First-principles data

Formula, Symmetry, Method, Reflectivity at 450 nm [%], Reflectivity at 550 nm [%], Reflectivity at 633 nm [%], Reflectivity at 650 nm [%]
Sr₃Ca₄Au₄, "Immm, no. 71", r2SCAN, 63, 70, 71, 71
CuAg2Au, P4/nmm, r2SCAN, 55, 74, 90, 92
Ho₅Rh₃, "P6₃/mcm, no. 193", r2SCAN, 50, 52, 55, 56
CaCu₆Ga₁₂, "R3̄m, no. 166", r2SCAN, 77, 79, 80, 80
AuNb₂S₄, "P3m1, no. 156", r²SCAN+rVV10, 40, 37, 33, 32
CaMgIn₂, "P4/mmm, no. 123", r2SCAN, 73, 76, 77, 77
Rh₂CuSi, "Fm3̄m, no. 225", r2SCAN, 48, 56, 56, 55
Ca3In2, C2/c, r2SCAN, 52, 60, 62, 63
CoAuGe₂, "R3̄m, no. 166", r2SCAN, 54, 53, 51, 52
Hf₄RhIr₃, "I4/mmm, no. 139", r2SCAN, 35, 43, 53, 54
La2MgCu3Zn4, P-4m2, r2SCAN, 58, 61, 61, 62
La₅Y₃S₈, "R3̄m, no. 166", r2SCAN, 27, 40, 68, 71
LaIr₂Sn₂, "P2₁/m, no. 11", r2SCAN, 44, 47, 55, 56
ordered Sc₃SiSe₀.₅S₁.₅, "C2/m, no. 12", r2SCAN, 35, 40, 41, 41
MnGe, "P6₃/mmc, no. 194", r2SCAN, 50, 50, 49, 50
YPd₂Si₂, "I4/mmm, no. 139", r2SCAN, 41, 50, 59, 59
SrIn₂, "P6₃/mmc, no. 194", r2SCAN, 64, 68, 71, 71
LaZr₂Zn, "P4mm, no. 99", r2SCAN, 58, 61, 65, 65
Nb₂V₃B₆, "Cmmm, no. 65", r2SCAN, 48, 51, 54, 54
Ta6Mo5Sn, Immm, r2SCAN, 53, 55, 59, 59
La₂Rh₃IrGa₄, "P4̄m2, no. 115", r2SCAN, 55, 57, 52, 53
Sr2NiSn3, Fmmm, r2SCAN, 43, 43, 43, 43
CoCu2Al8, C2/m, r2SCAN, 66, 64, 66, 66
ZnIn₂Ga, "R3m, no. 160", r2SCAN, 85, 83, 80, 81